DFT results

* monoclinic AlCuIr (C2/m): PET-MAD-S 1.6 (machine-learned potential) lowest zone-center optical phonon frequency (negative if imaginary) 15.02 cm⁻¹
* hexagonal ReO3 (P6322): DFT (PBE) lowest zone-center optical phonon frequency (negative if imaginary) 205.6 cm⁻¹
* rhombohedral ordered Ga0.5Al0.5P (R3m): DFT (PBEsol) lowest zone-center optical phonon frequency (negative if imaginary) 70.89 cm⁻¹, mean electronic dielectric constant ε∞ 9.436, n_avg (long-wavelength limit, mean over directions) 3.072
* tetragonal MgCd2Se3 (I-4m2): DFT (PBEsol) lowest zone-center optical phonon frequency (negative if imaginary) 41.37 cm⁻¹
* trigonal NiCrSe2 (P-3m1): DFT (PBEsol) lowest zone-center optical phonon frequency (negative if imaginary) 105.6 cm⁻¹
* cubic GaAgPtLi (F-43m): DFT (PBEsol) lowest zone-center optical phonon frequency (negative if imaginary) 134.3 cm⁻¹
* NbSiC2 (P63mc): r2SCAN meta-GGA lowest zone-center optical phonon frequency (negative if imaginary) 91.09 cm⁻¹
* hexagonal Be3BaO4 (P-62c): MACE-MPA-0 (machine-learned potential) lowest zone-center optical phonon frequency (negative if imaginary) 80.74 cm⁻¹
* tetragonal ordered HfSiSe0.5S0.5 (P4mm), ε_[001] = +0.5%, uniaxial: MACE-MPA-0 (machine-learned potential) lowest zone-center optical phonon frequency (negative if imaginary) 91.79 cm⁻¹
* InS, isolated sheet: PET-OMAD-S+D3(BJ) (machine-learned potential) lowest zone-center optical phonon frequency (negative if imaginary) 35.61 cm⁻¹
* monoclinic NbGa2SbO8 (Cm), at the lattice parameters of Al2NbSbO8: r2SCAN meta-GGA lowest zone-center optical phonon frequency (negative if imaginary) 99.87 cm⁻¹, mean electronic dielectric constant ε∞ 3.905, n_avg (long-wavelength limit, mean over directions) 1.976
* trigonal ordered WS0.5Se0.75Te0.75 (P3m1): r2SCAN+rVV10 lowest zone-center optical phonon frequency (negative if imaginary) 14.63 cm⁻¹
* Li2SbVO6 (R-3), on the lattice of Li2SbNbO6: PET-MAD-S 1.6 (machine-learned potential) lowest zone-center optical phonon frequency (negative if imaginary) -38.77 cm⁻¹
* SbInSe2Te, isolated sheet: PET-OMAD-S (machine-learned potential) lowest zone-center optical phonon frequency (negative if imaginary) 33.46 cm⁻¹
* rhombohedral Al2ScRuO6 (R3): SevenNet-0 (machine-learned potential) lowest zone-center optical phonon frequency (negative if imaginary) 153.8 cm⁻¹
* tetragonal Pt2ThSi2 (I4/mmm), biaxially strained by -3.6% in the (100) plane, cell otherwise fixed: r2SCAN meta-GGA lowest zone-center optical phonon frequency (negative if imaginary) 56.23 cm⁻¹
* cubic HfSiO4 (F-43m), +2% isotropic strain within the (001) plane: SevenNet-l3i5 (machine-learned potential) lowest zone-center optical phonon frequency (negative if imaginary) 63.33 cm⁻¹
* NaAuTe (P63/mmc), +1% uniaxial strain along [0001], other dimensions held: MACE-MPA-0 (machine-learned potential) lowest zone-center optical phonon frequency (negative if imaginary) 13.16 cm⁻¹
* trigonal AlNiCo (P3m1): PET-OMat-S (machine-learned potential) lowest zone-center optical phonon frequency (negative if imaginary) 127.3 cm⁻¹
* MnPt2Ni9 (Cmmm): PET-OMat-S (machine-learned potential) lowest zone-center optical phonon frequency (negative if imaginary) 78.81 cm⁻¹
* tetragonal AlYN2 (P4/mmm), at the lattice parameters of YScN2: DFT (PBE) lowest zone-center optical phonon frequency (negative if imaginary) -326.4 cm⁻¹
* rhombohedral LiAuI2 (R3m): DFT (PBEsol) lowest zone-center optical phonon frequency (negative if imaginary) 17.58 cm⁻¹
* trigonal ordered Hg0.5Zn0.5S0.75Se0.25 (P3m1): Stillinger-Weber (force field) lowest zone-center optical phonon frequency (negative if imaginary) 43.50 cm⁻¹
* 2H-WSe2 (P63/mmc): DFT-LDA lowest zone-center optical phonon frequency (negative if imaginary) 26.50 cm⁻¹
* HfW2TiSi4 (Pm): PET-OMat-S (machine-learned potential) lowest zone-center optical phonon frequency (negative if imaginary) 78.97 cm⁻¹
* B1 ZnO, ε_[110] = +2%, uniaxial: rigid-ion Morse (force field) lowest zone-center optical phonon frequency (negative if imaginary) 296.9 cm⁻¹
* Cd2SeTe (P3m1), +3% biaxial strain in the (0001) plane: bond-order (force field) lowest zone-center optical phonon frequency (negative if imaginary) 56.96 cm⁻¹
* tetragonal Co6NbAl (P4/mmm): SevenNet-l3i5 (machine-learned potential) lowest zone-center optical phonon frequency (negative if imaginary) 104.1 cm⁻¹
* ZrSi2Nb2N5 (R3m): PET-OMAD-S (machine-learned potential) lowest zone-center optical phonon frequency (negative if imaginary) 16.89 cm⁻¹
* ScAlO3 (R3c): SevenNet-0+D3(BJ) (machine-learned potential) lowest zone-center optical phonon frequency (negative if imaginary) 233.8 cm⁻¹
* fluorite TiO2: PET-MAD-S 1.6 (machine-learned potential) lowest zone-center optical phonon frequency (negative if imaginary) -84.67 cm⁻¹
* trigonal HgCd2S3 (P3m1), -1% isotropic strain within the (0001) plane: DFT (PBE) lowest zone-center optical phonon frequency (negative if imaginary) 28.14 cm⁻¹